DFT results

Q: What does rev-vdW-DF2 give for an antiparallel bilayer of PtSe2 on SnS2 in AbC AcB stacking (sites lettered from the bottom, anions in capitals, strained to a common lattice) (remark: not checked against measurements)?
A: The VBM energy with the top-side vacuum level set to zero is -5.827 eV and the E<sub>CBM</sub> − E<sub>vac</sub> (top side) is -5.349 eV.

Q: What does r2SCAN + Boltzmann transport give for Hf<sub>2</sub>Si (I4/mcm) (remark: this method missed its lab check)?
A: The phonon-limited electrical resistivity along a at 673 K is 75.4 μΩ·cm, the phonon-limited electrical resistivity along c at 673 K is 29.4 μΩ·cm and the direction-averaged phonon-limited resistivity at 673 K is 49.5 μΩ·cm.

Task: estimate the transition-state theory on rev-vdW-DF2//r2SCAN+rVV10 result for the reaction O-H* + HfCl4 → O-HfCl3* + HCl at a full inhibitor layer of butanoic acid (bound by nPrCOOH + OH* → C4H7O2* + H2O; 3.4 per nm²), less one molecule per cell, on amorphous SiO<sub>2</sub> with 4.1 OH/nm² (1.45 nm² cell, gas at 10 Pa) (remark: not checked against measurements; an unconfirmed saddle; one patch of a glass that a learned potential made; the separated products may be too high; the slab has a lower form; with estimated vibrations).
Answer: log10 of the net turnover frequency in s⁻¹ at 150 °C, neglecting competing reactions 2.9, log10 of the net turnover frequency in s⁻¹ at 250 °C, neglecting competing reactions 4.1 and log10 of the net turnover frequency in s⁻¹ at 350 °C, neglecting competing reactions 4.1

Task: estimate the HSE06 on r2SCAN geometries result for a Zn atom (with a share of the trapped electrons; neighbours O at 2.00, 2.07 and 2.21 Å; nearest metal Zn at 2.58 Å; 1.59 Å from the defect) at an O vacancy (charge 0; the missing O was bonded to 1 Ga and 3 Zn; nearest metals Zn at 1.4 Å, Zn at 1.6 Å, Zn at 2.0 Å, Ga at 2.5 Å and Zn at 2.9 Å) in In-Ga-Zn oxide (amorphous, 1:3:6 metal atomic ratio) (remark: such values missed their lab check; a learned potential made the glass).
Answer: ⁶⁷Zn quadrupole coupling constant (C_Q) 22.3 MHz and electric-field-gradient (EFG) asymmetry η 0.50

Task: estimate the r2SCAN + T-matrix and Boltzmann transport result for Ni on C's site in 3C-SiC (F-43m) (charge +2, Ni relaxed off the site, like an interstitial beside a vacancy, no free-carrier scattering, 1e20 defects/cm³) (remark: this method missed its lab check on dopants that give free carriers; the defect's scattering is probably a little low; may not be converged in the phonon mesh).
Answer: κ<sub>ph</sub> at 300 K for a 20 nm phonon-boundary scattering length 26.6 W m-1 K-1, κ<sub>ph</sub> at 300 K for a 100 nm phonon-boundary scattering length 50.7 W m-1 K-1 and κ<sub>ph</sub> at 300 K for a 1000 nm phonon-boundary scattering length 75.5 W m-1 K-1

Q: What does r2SCAN + spin-orbit coupling give for BaPtCd<sub>2</sub> (Cmcm) (r2SCAN structure, axes a < c < b)?
A: The Sharvin conductance per unit area through the (001) plane is 0.361 ×10¹⁵ S/m², the Sharvin conductance per unit area through the (100) plane is 0.430 ×10¹⁵ S/m², the Sharvin conductance per unit area through the (010) plane is 0.247 ×10¹⁵ S/m², the Sharvin conductance per unit area through the (110) plane is 0.415 ×10¹⁵ S/m², the Sharvin conductance per unit area through the (101) plane is 0.422 ×10¹⁵ S/m² and the Sharvin conductance per unit area through the (011) plane is 0.343 ×10¹⁵ S/m².

Q: What does HSE06 on r2SCAN+rVV10 geometries give for a vacuum-separated Hf<sub>0.5</sub>Zr<sub>0.5</sub>O<sub>2</sub> (101) slab containing 8 cation planes and constructed from the non-centrosymmetric orthorhombic structure (space group Pca2_1) (polar axis c, Hf and Zr in alternate planes, with 3 × (O replaced by NH) on each face per 37 Å² cell) (remark: this method missed its lab check; it may have no barrier to the lower form; sensitive to the arrangement of H; only metastable; the k-mesh can miss a band edge)?
A: The depth of the bulk valence band maximum below the vacuum level of the positive polar face is 5.72 eV and the bulk-referenced IP on the negative side of the polarization is 7.71 eV.

Task: estimate the ωB97M(2)//PBE0-D3(BJ) result for the gas-phase reaction RuOF → RuO + F (remark: not checked against measurements; a ground state's spin is unsure; spin-orbit coupling is treated only roughly).
Answer: reaction enthalpy Δ<sub>r</sub>H at T = 298 K 490.5 kJ mol⁻¹

Task: estimate the harmonic transition-state theory on rev-vdW-DF2 result for CH<sub>2</sub>CHCC* → CHCHCC* + H* on the Al-terminated Al<sub>3</sub>Ta(110) surface (remark: this method missed its lab check on barriers).
Answer: log10 k<sub>fwd</sub> (s⁻¹) at 200 °C 2.6, log10 k<sub>fwd</sub> (s⁻¹) at 300 °C 4.5, log10 k<sub>fwd</sub> (s⁻¹) at 400 °C 5.9 and common logarithm of the rate constant of the back reaction in s⁻¹ per site, at 300 °C and unit coverages 7.3

Task: estimate the HSE06 on r2SCAN geometries result for an O atom (bonded to 4 In; 2.81 Å from the defect) at an O vacancy holding two H (charge +2; as one H on metal and a hydroxyl; the missing O was bonded to 2 In, 1 Ga and 1 Zn; nearest metals Ga at 1.8 Å, In at 2.2 Å, Zn at 2.5 Å, In at 2.5 Å and In at 3.6 Å) in amorphous In-Ga-Zn oxide (In:Ga:Zn = 2:3:1) (remark: such values missed their lab check; a learned potential made the glass).
Answer: C_Q (e²qQ/h) of ¹⁷O 3.34 MHz

Q: What does r2SCAN+rVV10 give for tetragonal P42/nmc HfO<sub>2</sub> with La substituting 6.25% of the cation sites and charge-compensating vacancies on 1.56% of the O sites (stress-free, one quasi-random Hf30La2O63 cell) (remark: not checked against measurements; the tetragonal cell is distorted, and is tetragonal only on average)?
A: The Hill-averaged bulk modulus is 201 GPa and the G<sub>H</sub> is 63 GPa.

Task: estimate the r2SCAN meta-GGA result for an O atom (bonded to 2 Ga and 2 Zn at 1.87 to 2.47 Å) in amorphous ternary oxide containing gallium and zinc in a mole ratio of 5 to 1 (defect-free, quenched sample 1) (remark: such values missed their lab check; a learned potential made the glass).
Answer: C_Q (e²qQ/h) of ¹⁷O -4.60 MHz and electric-field-gradient (EFG) asymmetry η 0.86

Task: estimate the PBE0-D3(BJ)//ωB97X-D3(BJ) result for the gas-phase ion-pair formation e⁻ + SiH2(NH2) → SiH2⁺ + NH2⁻ + e⁻ (remark: not checked against measurements).
Answer: E<sub>th</sub> (thermochemical, 0 K) 11.96 eV

Q: What does DFT-LDA give for B-substituted AlN in the layered hexagonal phase, kept flat, with B at 4.17% cation-site occupancy (stress-free, one quasi-random Al46B2N48 cell) (remark: not checked against measurements)?
A: The energy relative to the wurtzite-type (B4) structure is 223.7 meV per formula unit.

Q: What does r2SCAN meta-GGA give for an unsupported (111) film with a thickness of 0.73 nm, made of Mo (Im-3m) (8 atomic layers, with 5.8 F atoms/nm² adsorbed in an ordered layer on the top face) (remark: not checked against measurements)?
A: The surface binding energy per adsorbed F atom with respect to ½ F<sub>2</sub> (negative if favourable, not ZPE-corrected) is -4.54 eV.

Task: estimate the HSE06 hybrid DFT result for threefold-coordinated Ge atom bonded to two Ge and one O, close to the Al<sub>2</sub>O<sub>3</sub>/Ge(001) interface (0.3 Å into the Ge from interface 2, the lower (001) face of Ge against Al2O3, total charge +1, reaction: Ge-H + H on an anion → bare Ge + H2) (remark: one path at one site in one model; the atom ends bonded to another, not bare; not checked against measurements).
Answer: reverse reaction barrier 0.20 eV and E<sub>FS</sub> − E<sub>IS</sub> 1.20 eV